1. F8PaRb2Tl (I-4m2): r²SCAN energy above hull 5 meV/atom, cohesive energy 4.86 eV/atom, density 5.42 g/cm³, formation energy with spin-orbit coupling -3.439 eV/atom